Calculated properties

Formula, Case, Method, Remark, Result
"H2O2 oxidation of the Si-H bond in SiH2(NH2)-H, a cluster model of hydrogen-rich nitride or polysilazane, in water", "stepwise oxidative pathway, 1 M etchant, 3 added explicit waters", DLPNO-CCSD(T)/CBS//B3LYP-D4 plus ωB97M-V/SMD solvation, "this method missed its lab check; no saddle was found, so a constrained structure stands in for it", "first transition-state free energy referenced to the reactants at infinite separation (silicon–oxygen bond formation, 25 °C) 75.8 kJ mol⁻¹"
aqueous HCl etch reaction that breaks the Al-O bond of [Al(OH)3-OSi(OH)3]⁻ (Al-silicate model cluster), "extra explicit H2O: 3, etchant: 1 mol/L, preassociated, pathway: metal binds incoming ligand first", LC-ωPBE-D3(BJ)/SMD//B3LYP-D4, "this method missed its lab check; includes the metal's uptake of water; the metal may hold too few waters; forms with a further bridge, which can be much lower, were left out", free energy of TS1 (Al–Cl formation with H transfer) relative to the isolated reactants at 25 °C 13.3 kJ mol⁻¹